[harmonic transition-state theory on RPBE//rev-vdW-DF2] the reaction SiCl2* → SiCl* + Cl* on Ni/Si-terminated NiSi(111) precovered with 3.5 Cl per nm², 1.16 nm² cell (remark: the saddle has no imaginary mode on a rigid slab; the surface itself rearranges; the layer rearranges into a higher form than its reference, and a lower one may exist; any barrier to entering the layer is left out): log10 γ (reaction probability per gas-phase collision with the surface, no blocking by the layer, 300 °C) = -1.8
[harmonic transition-state theory on optB88-vdW//rev-vdW-DF2] reaction Mo(CH2CHCH2)Cp(CO)2* → MoCp(CO)2* + CH2CHCH2* on Mo(110) precovered with 11.4 H per nm², 1.75 nm² surface supercell (remark: the same calculation in rev-vdW-DF2 missed its lab check on clean surfaces' barriers; the path may rise further; only an estimate, as no saddle converged; may be too fast, as any rise to the separated fragments isn't counted): log10 γ (reaction probability per gas-phase collision with the surface, no blocking by the layer, 300 °C) = 0.0
[harmonic transition-state theory on r2SCAN+rVV10//rev-vdW-DF2] HCN(ads) → CH(ads) + N(ads) on Ru(0001) at a N precoverage of 5.9 nm⁻², 1.02 nm² surface supercell (remark: the same calculation in rev-vdW-DF2 missed its lab check on clean surfaces' barriers; the barrier may be too high, as the path starts above the reactants' lowest state; any barrier to entering the layer is left out): log10 γ (reaction probability per gas-phase collision with the surface, no blocking by the layer, 300 °C) = -3.1
[harmonic transition-state theory on r2SCAN+rVV10//rev-vdW-DF2] reaction Cu(acac)2* → Cu(acac)* + acac* on Al-terminated θ-CuAl2(001) precovered with 21.9 Cu per nm², 1.83 nm² cell, acac: acetylacetonate (remark: the same calculation in rev-vdW-DF2 missed its lab check on clean surfaces' barriers; the barrier may be far too high, as the path may not begin at the reactant's lowest pose; the surface itself rearranges; counts from the reactant's rearranged layer; the layer is metastable; may be too fast, as any rise to the separated fragments isn't counted): log10 of the reactive uptake coefficient per gas-surface collision at T = 300 °C = 0.0
[harmonic transition-state theory on optB88-vdW//rev-vdW-DF2] reaction Si3H8* → SiH3SiH2* + SiH3* on Mo/Si-terminated tetragonal MoSi2(110) (remark: the same calculation in rev-vdW-DF2 missed its lab check on barriers; it probably has a faster way to split): log10 of the reactive uptake coefficient per gas-surface collision at T = 300 °C = 0.0
[harmonic transition-state theory on optB88-vdW//rev-vdW-DF2] loss of one H atom from adsorbed CH₃OH to the Ir(111) surface, leaving CH₃O* and H*, at a fluorine precoverage of 13.6 atoms per nm², 1.03 nm² surface supercell (remark: the same calculation in rev-vdW-DF2 missed its lab check on clean surfaces' barriers; any barrier to entering the layer is left out): log10 γ (reaction probability per gas-phase collision with the surface, no blocking by the layer, 300 °C) = -0.3
[harmonic transition-state theory on RPBE//rev-vdW-DF2] dissociation of H from adsorbed AlH₂(N(CH₃)₂), leaving AlH(N(CH₃)₂)* with H* also adsorbed, on the Al/Ir-terminated (110) facet of IrAl: log10 of the reactive uptake coefficient per gas-surface collision at T = 300 °C = 0.0
[harmonic transition-state theory on RPBE//rev-vdW-DF2] reaction Co(CO)3(NO)* → Co(CO)3* + NO* on Co/Si-terminated CoSi(100) precovered with 6.8 Cl per nm², 1.17 nm² surface supercell (remark: the surface itself rearranges; the layer rearranges into a higher form than its reference, and a lower one may exist; may be too fast, as any rise to the separated fragments isn't counted): log10 γ (reaction probability per gas-phase collision with the surface, no blocking by the layer, 300 °C) = -29.7
[harmonic transition-state theory on RPBE//rev-vdW-DF2] loss of one H atom from adsorbed CH₃OH to the Rh(111) surface, leaving CH₂OH* and H*, at a chlorine precoverage of 6.0 atoms per nm², 1.01 nm² surface supercell (remark: any barrier to entering the layer is left out): log10 γ (reaction probability per gas-phase collision with the surface, no blocking by the layer, 300 °C) = -12.6
[harmonic transition-state theory on r2SCAN+rVV10//rev-vdW-DF2] the reaction Al(C2H5)3* → Al(C2H5)2* + C2H5* on Al/Ni-terminated NiAl(110) precovered with 5.3 C2H5 per nm², 0.94 nm² cell (remark: the same calculation in rev-vdW-DF2 missed its lab check on clean surfaces' barriers; counts from the reactant's rearranged layer; the top may be too high, as its layer is in a higher form than the reactant's; may be too fast, as any rise to the separated fragments isn't counted): log10 γ (reaction probability per gas-phase collision with the surface, no blocking by the layer, 300 °C) = -16.8
[harmonic transition-state theory on RPBE//rev-vdW-DF2] reaction HCl* → Cl* + H* on Si-terminated CoSi2(111) precovered with 2.0 Co(Cp) per nm², 1.49 nm² surface supercell (remark: the barrier may be too low, as DFT didn't follow the whole path; any barrier to entering the layer is left out): log10 γ (reaction probability per gas-phase collision with the surface, no blocking by the layer, 300 °C) = -1.2